DFT results

Compound	Symmetry	Theory	Volume [Å³ per atom]
monoclinic Ag2B2Te3Se	C2, No. 5	GGA-PBEsol	22.0